Simulation summary

## amorphous Ga-Zn oxide (Ga:Zn = 1:1), O atom (bonded to 1 Ga and 3 Zn at 1.85 to 2.28 Å), defect-free, quenched sample 4
r²SCAN results
remark: such values missed their lab check; a learned potential made the glass
¹⁷O C_Q: 4.40 MHz
quadrupolar asymmetry parameter η_Q: 0.50

## SiOCN (amorphous, 11 at% H, model formula Si40O40N18C10H14), reaction Si-O + H2S → Si-SH + H-O of one molecule with one Si-O bond, at a representative 1.66 Å Si–O bond, attacked Si coordinated by 2 O, 1 N and 1 C, leaving O by 2 Si, Si–O–Si angle 120°
PBE0-D3(BJ) on r2SCAN+rVV10 geometries results
remark: barely checked against measurements; the glass is a bond-switching model; probably about 0.2 eV too low, to judge by coupled cluster on molecules; the attacked bond doesn't fully break
TS energy (relative to the isolated molecule and bare glass): 2.42 eV
energy barrier relative to the most stable pre-reaction complex at the bond: 2.47 eV

## InGaAs2, recoiling As atom, CuAu-ordered zinc blende structure, bonded to 2 Ga and 2 In, 144-atom cell at 0 K, kicked about 3° off [1-11], 5° from pointing at a bonded neighbour, on a line that passes 0.2 Å from the Ga atom 2.5 Å ahead, one trajectory after a recoil of 9.95 eV
HSE06 on r2SCAN geometries results
remark: not checked against measurements
maximum potential energy along the trajectory relative to the perfect crystal: 8.18 eV

## As1 Ga1, Ag substitutional on Ga, overall spin moment 1 μB when the defect charge is -1, 0 μB when it is -2
HSE results
remark: from an extrapolated curve; such barriers missed their lab check, and real ones can be far lower
classical hole-capture energy barrier from the crossing of the configuration-coordinate curves, initial charge -2: 0.63 eV

## amorphous 5:1:6 indium-gallium-zinc oxide, O atom (neighbours Zn at 1.94 Å (which has 4 O), Zn at 1.96 Å (4 O), In at 2.10 Å (6 O); 3.28 Å from the defect) at an O vacancy holding one H (charge 0; as H on metal; the missing O was bonded to 2 In and 2 Zn; nearest metals In at 1.7 Å, In at 2.1 Å, Zn at 2.5 Å, Zn at 2.7 Å and Zn at 2.9 Å)
HSE06 on r2SCAN geometries results
remark: a learned potential made the glass; it may ionize in a larger cell; this form is never the stable one in HSE06
s-orbital spin population in the atom's PAW sphere: 0.004 electrons
p component of the local spin magnetization in the PAW sphere: 0.040 electrons

## regular As–As bond with a single additional O atom, near the Al2O3/As-terminated GaAs(001) interface, 1.0 Å below the upper Al2O3/As-terminated GaAs(001) interface (interface 1), in the GaAs
TASK results
remark: one site in one model; the passivant doesn't stay bonded at the defect; the defect moves or rebonds away from this site; includes a wider rearrangement of the stack; the same calculation in HSE06 missed its lab check
(0/-2) charge transition level above the VBM of GaAs: 0.63 eV

## In-Zn-O in the amorphous phase (In:Zn at. ratio 1:5), O atom (neighbours Zn at 2.07 Å (which has 3 O), Zn at 2.11 Å (5 O), Zn at 2.11 Å (4 O), Zn at 2.14 Å (4 O), In at 2.24 Å (6 O); 2.58 Å from the defect) at an O vacancy (charge 0; the missing O was bonded to 4 Zn; nearest metals Zn at 1.7 Å, Zn at 1.7 Å, Zn at 1.8 Å, Zn at 2.4 Å and Zn at 3.2 Å)
r2SCAN ΔSCF results
remark: not checked against measurements; a learned potential made the glass
ΔE_B(O 1s) with respect to the pristine-film O average: -0.17 eV

## wurtzite GaN co-doped with Zn (16.7% of cation sites) and Hf (16.7% of cation sites), (0001)-oriented film at 0% epitaxial strain, biaxial, one Ga32Zn8Hf8N48 special quasirandom structure, uniform switching through the hexagonal layered (h-BN-type) phase
r2SCAN+rVV10 results
remark: this method missed its lab check; real films switch at far lower fields
intrinsic coercive field for forward switching, from the steepest slope of the energy path: 30.8 MV/cm
intrinsic switching field from the maximum slope of the energy path, backward: 31.1 MV/cm

## H_i defect in amorphous In-Ga-Mg oxide, cation ratio In:Ga:Mg = 1:1:1, mean value over the sites
r²SCAN results
remark: a learned potential made the glass; probably too shallow; leaves out levels buried in the valence band, so may be too shallow
occupied Kohn-Sham level of H relative to the CBM, charge state -1: -1.57 eV

## the gas-phase dissociative electron attachment e⁻ + Cr(CO)4(CNMe) → Cr(CO)4 + CNMe⁻ (as loosely held pieces), CNMe: methyl isocyanide
B2GP-PLYP-D3(BJ)//ωB97X-D3(BJ) results
remark: not checked against measurements
thermochemical threshold E_th(0 K): 2.29 eV

## amorphous In-Zn oxide (In:Zn = 1:2), In atom (bonded to 5 O; 3.18 Å from the defect) at an O vacancy holding two H (charge 0; as two H on metals; the missing O was bonded to 2 In and 2 Zn; nearest metals Zn at 1.9 Å, In at 2.4 Å, Zn at 2.6 Å, In at 2.8 Å and Zn at 3.0 Å)
r²SCAN results
remark: such values missed their lab check, which had only other elements; a learned potential made the glass
¹¹⁵In NMR quadrupolar coupling parameter C_Q: 276 MHz
quadrupolar asymmetry parameter η_Q: 0.89

## bixbyite In2O3 (Ia-3), Zr substitutional on In paired with a native O interstitial, charge 0, spin 1/2, on the In site with 6 O at a mean 2.19 Å, about C1 symmetry, nucleus: In with 6 O at 2.10 to 2.23 Å, 2.1 Å from the atom with the most spin
DD-PBE0 on HSE06 geometries results
remark: this charge is never the stable one
¹¹⁵In nuclear quadrupole coupling constant: 188 MHz
net unpaired spin inside the atomic Voronoi polyhedron: -0.006 electrons

## elementary step Ta(CH3)3Cl2* → Ta(CH2)(CH3)2Cl2* + H* on Al3Ta(110) (Al termination) with CH3 pre-adsorbed at 7.2 per nm², supercell area of 1.4 nm²
harmonic transition-state theory on RPBE//rev-vdW-DF2 results
remark: the layer has a lower arrangement that the search missed; a lower path may have been missed; may be too fast, as any rise to the separated fragments isn't counted; the reactant is unbound in this method, so this means little
lg(k_fwd/s⁻¹) at 200 °C: -16.7
lg(k_fwd/s⁻¹) at 300 °C: -11.8
lg(k_fwd/s⁻¹) at 400 °C: -8.3

## 4H-SiC(0001):H (1 H per top Si), band of the antisymmetric C-H stretch of CH3 bonded to N (the highest in wavenumber of 3 such; 3 modes per cell) at the reacting site after the step Si-H* + Hf(NMe2)4 → Si-Hf(NMe2)3* + HNMe2, 1.0 nm² surface cell
GGA-PBEsol results
remark: not checked against measurements; the product may have lower forms
per-cell infrared absorption intensity for light polarized normal to the surface: 0.3 km/mol

## monoclinic HfO2 (P21/c), Ta on Hf's site next to Zr on Hf's site, charge -1, spin 1, about C1 symmetry, nucleus: Ta with 7 O at 2.10 to 2.26 Å, part of the defect and with the most spin
r2SCAN on HSE06 geometries results
remark: transition-metal guests' couplings missed their lab check; the orbital term is left out, and may be large; the isotropic part lacks core polarization; in a test radical the isotropic part was over 25% off the all-electron value
A_dip(¹⁸¹Ta) (A∥ = A_iso + 2A_dip): -15.9 MHz

## AlH2Cp adsorbed on Al/Cu-terminated η2-CuAl(001) (axes b < c < a)
detailed balance with unit sticking on RPBE//rev-vdW-DF2 results
remark: the same calculation in rev-vdW-DF2 missed its lab check on binding energies
log10 k_des (s⁻¹) at 200 °C: 4.5
log10 k_des (s⁻¹) at 300 °C: 6.8
log10 k_des (s⁻¹) at 400 °C: 8.3

## oxidation of the Ge–Si bond in the SiGe cluster model GeH3-SiH3 by H2SO5 in aqueous solution, 1 mol dm⁻³ preassociated etchant, 3 further water molecules treated explicitly, oxidation in one elementary step
B3LYP-D4/C-PCM results
remark: this method missed its lab check; ωB97M-V's barriers for Ge and SiGe are far above those from measured etch rates
Gibbs free energy rise ΔG (25 °C, between the two barrier-defining points of ωB97M-V): 117.8 kJ mol⁻¹

## alpha-quartz SiO2 (P3221), Bi substitutional on Si, charge 0, spin 1/2, about C1 symmetry, nucleus: O with 1 Si at 1.62 Å and 1 Bi at 2.11 Å, with the most spin
HSE results
¹⁷O A-tensor eigenvalue of smallest magnitude: -25.1 MHz
¹⁷O HFC principal value A_ii (second largest in magnitude): -25.7 MHz
principal component of A(¹⁷O) with the largest absolute value: -182 MHz
core spin-polarisation contribution to A_iso(¹⁷O): 43.7 MHz

## bare α-Al2O3 (0001) substrate, Cl atom (bonded to Al, and to Al of the surface; one of 2 alike) of intact adsorbed AlMeCl2, adsorption density 0.73 nm⁻²
PBEsol ΔSCF on r2SCAN+rVV10 geometries results
remark: its lab check passed, but had no case like this
Cl 2p3/2 binding energy (referenced to the vacuum level of the adsorbate-free surface, calibrated to one measured line): 204.94 eV

## SiCl4(ads) → SiCl3(ads) + Cl(ads) on Si-terminated CoSi2(111), acac-precovered at 3.4 nm⁻², 1.49 nm² cell, acac: acetylacetonate
RPBE//rev-vdW-DF2 results
remark: the surface itself rearranges; the layer rearranges into a lower form than its reference; the layer has a lower arrangement that the search missed; the barrier may be too high, as the path starts above the reactants' lowest state; counts from the reactant's rearranged layer; the top may be too high, as its layer is in a higher form than the reactant's; the barrier may be too low, as DFT didn't follow the whole path; the reactant is unbound in this method, so this means little
activation barrier relative to the adsorbed reactant: 1.90 eV

## hydroxylated m-ZrO2(-111), 2.3 terminal OH, 2.3 bridging OH and 2.3 H2O nm⁻², etch step HF(g) → F (on 1 Zr) + H (on 1 O) (HF splitting its H-F bond, starting over Zr and O), cell area 1.33 nm²
r2SCAN+rVV10 results
remark: not checked against measurements
ΔE‡ relative to the adsorbed reactants: 0.04 eV
transition-state energy minus the sum of the isolated reactant energies: -0.78 eV
reverse barrier: 0.85 eV

## the reaction Hf(CH3O)(MeCp)2(CH3)(NH2)* → Hf(CH3O)(MeCp)2(CH3)* + NH2* on Hf/N-terminated HfN(100)
RPBE//rev-vdW-DF2 results
remark: this method puts whole depositions too far uphill
reaction energy with each species adsorbed separately: -0.13 eV

## Rh atom inserted into amorphous GeSe2, average of the lowest-energy sites of the cells
DD-PBE0 on r2SCAN geometries results
remark: not checked against measurements; a learned potential made the glass; the guest binds to a flaw of the glass in some cells; an electronic state is unsure
ε(+/0) − E_v: 1.04 eV
ε(0/−) − E_v: 1.17 eV

## CoSi2(001)/Pca2_1-Hf0.5Zr0.5O2(001)/CoSi2(001) junction in short circuit with Si termination of both electrodes, 8 cation planes thick, ordered alloy, fluorite-type CoSi2 strained to fit the film, abrupt single-domain model, polarization counted from cubic fluorite, with 1/2 F added for each outermost cation at its top interface, polarized away from the top interface
r2SCAN+rVV10 results
remark: the same calculation in HSE06 missed its lab check; the electrode is strained by up to 5.1%; an electrode reconstructed
electron Schottky barrier height with polarization pointing away from the interface: 1.55 eV
electron barrier height for polarization directed toward the interface: 1.56 eV
p-type SBH (polarization away from the interface): 3.03 eV
hole Schottky barrier height with polarization pointing toward the interface: 3.02 eV